Simulation summary

The bound Br–vacancy pair, with the vacancy on the Al site, in cubic NiAl (Pm-3m) was studied in RPBE on rescaled r2SCAN geometries (remark: not checked against measurements; the small cell strains the interstitial, raising its energy; the lone vacancy reconstructs, with one Ni atom moved from its own site to a site of Al), where its log₁₀(N_vac/N_host) for a trapped Br fraction of 0.5 at T = 100 °C equals -67.7, its log₁₀(N_vac/N_host) for a trapped Br fraction of 0.5 at T = 400 °C equals -37.3 and its log₁₀(N_vac/N_host) for a trapped Br fraction of 0.5 at T = 800 °C equals -23.2.
The bound Br–vacancy pair, with the vacancy on the Cu site, in tetragonal CuAl2 (I4/mcm) was studied in PBEsol on rescaled r2SCAN geometries (remark: not checked against measurements; the small cell strains the interstitial, raising its energy), where its log₁₀(N_vac/N_host) for a trapped Br fraction of 0.5 at T = 100 °C equals -17.0, its log₁₀(N_vac/N_host) for a trapped Br fraction of 0.5 at T = 400 °C equals -10.2 and its log₁₀(N_vac/N_host) for a trapped Br fraction of 0.5 at T = 800 °C equals -7.0.
Br trapped at a vacancy in Mo (Im-3m) was studied in PBEsol on rescaled r2SCAN geometries (remark: not checked against measurements; the small cell strains the interstitial, raising its energy), where its log₁₀(N_vac/N_host) for a trapped Br fraction of 0.5 at T = 100 °C equals -112.9, its log₁₀(N_vac/N_host) for a trapped Br fraction of 0.5 at T = 400 °C equals -62.7 and its log₁₀(N_vac/N_host) for a trapped Br fraction of 0.5 at T = 800 °C equals -39.4.